DFT results

r²SCAN run on Y3Fe7Al2 [R-3m] finished: energy of formation = -0.13 eV/atom
r²SCAN run on Mn-Ga-Al compound Mn3Ga2Al2 [C2/m] finished: energy of formation = -0.23 eV/atom
r²SCAN run on Pd5Sb (palladium antimonide) [C2/m] finished: energy of formation = -0.30 eV/atom
r²SCAN+rVV10 run on KZr4S8 (potassium zirconium sulfide) [R-3m] finished: energy of formation = -1.82 eV/atom
r²SCAN run on Ba-Pd-Ga compound BaPd6Ga4 [P-6m2] finished: energy of formation = -0.70 eV/atom
r²SCAN+U run on BaGd2CrO5 (barium gadolinium chromium oxide) [Immm] finished: energy of formation = -3.13 eV/atom
r²SCAN+rVV10 run on K2CePaS4 (potassium cerium protactinium sulfide) [P2/m] finished: energy of formation = -1.92 eV/atom
r²SCAN+rVV10 run on Pu1 Se4 Te1 Tl2 [P2/m] finished: energy of formation = -0.72 eV/atom
r²SCAN run on Fe3Co5 [C2] finished: energy of formation = -0.13 eV/atom
r²SCAN run on Rb5NpO6 (rubidium neptunium oxide) [C2/m] finished: energy of formation = -2.16 eV/atom
r²SCAN run on Y-Rh-Ga-Al compound Y2Rh4Ga3Al [P-4m2] finished: energy of formation = -0.90 eV/atom
r²SCAN run on Ba2Cu3MgF14 (barium copper magnesium fluoride) [P-1] finished: energy of formation = -2.82 eV/atom